## Ti(CH₃CH(CH₃)OH)(NH)/TiN(100) (N/Ti-terminated)
optB88-vdW//rev-vdW-DF2 results
remark: the same calculation in rev-vdW-DF2 missed its lab check
ΔE_form, energy zero set by solid Ti and CH₄, H₂O, NH₃ and H₂ gases: 1.02 eV

## gas-phase reaction CH3NH2 → CH2NH2 + H
r2SCAN-D4//PBE0-D3(BJ) results
remark: not checked against measurements
enthalpy of reaction at 298 K: 365.3 kJ/mol

## amorphous SiO2 with 4.1 OH per nm², reaction [CH3O3S]* + Ru(tmm)(CO)3 → [CH3O3S]Ru(tmm)(CO)2* + CO (Ru(tmm)(CO)3 = tricarbonyl(trimethylenemethane)ruthenium) at a full inhibitor layer of methanesulfonic acid (bound by MeSO3H + OH* → CH3SO3* + H2O; 3.4 per nm²), less one molecule per cell,, 1.45 nm² cell
r2SCAN+rVV10 results
remark: not checked against measurements; one patch of a glass that a learned potential made; the slab has a lower form
ΔE_rxn (separated reactants → adsorbed products): 0.87 eV
ΔE_rxn (separated reactants → separated products): 1.15 eV

## SiHF₂ adsorbed on CsCl-type RuSi(110) with Ru/Si termination
r2SCAN+rVV10//rev-vdW-DF2 results
remark: the same calculation in rev-vdW-DF2 missed its lab check
formation energy w.r.t. HF(g) + SiH₄(g) + H₂(g): -4.11 eV